According to r²SCAN+rVV10, Ag$_4$TiS$_4$ (space group I-42m) has a magnetization M of 0.0 μB/atom.
At the r²SCAN level, Sr$_2$Nb$_5$O$_9$ (space group P4/mmm) shows a magnetization M of 0.0 μB/atom.
At the r²SCAN+rVV10 level, Sc$_2$InTe$_4$ (space group Cmcm) shows a magnetization M of 0.0 μB/atom.
At the r²SCAN+rVV10 level, Gd3InO (space group Pm-3m) shows a magnetization M of 0.0 μB/atom.
According to HSE, Sc$_2$InN (space group P6$_3$/mmc) has a magnetization M of 0.0 μB/atom.
According to r²SCAN, La$_2$SiN$_3$ (space group Cmce) has a magnetization M of 0.0 μB/atom.
At the r²SCAN+D4 level, orpiment (As2S3) (space group P21/c) shows a magnetization M of 0.0 μB/atom.
At the r²SCAN level, CoSi$_4$ (space group I4/mmm) shows a magnetization M of 0.0 μB/atom.
At the r²SCAN+rVV10 level, Na$_4$HgSe$_3$ (space group Cc) shows a magnetization M of 0.0 μB/atom.
At the r²SCAN level, V(SH)S (space group P21/m) (remark: the magnetic order is undecided) shows a magnetization M of 0.0 μB/atom.
At the HSE level, SrSi$_2$O$_5$ (space group Cmce) shows a magnetization M of 0.0 μB/atom.
According to r²SCAN+rVV10, BiPdS (space group P2$_1$3) has a magnetization M of 0.0 μB/atom.